Calculated properties

Formula & Case & Functional & Remark & ⁶⁹Ga isotropic hyperfine coupling [MHz] & Dipolar hyperfine coupling T(⁶⁹Ga) (A∥ = A_iso + 2T) [MHz] \\
\hline
gallium nitride & missing gallium atom complexed with an indium-on-gallium substitution, charge -2, spin 1/2, about Cs symmetry, nucleus: Ga with 4 N at 1.90 to 1.97 Å, 1.9 Å from the atom with the most spin, mean of 2 alike & PBEsol on HSE06 geometries & the isotropic part lacks core polarization & -64.7 & 0.11 \\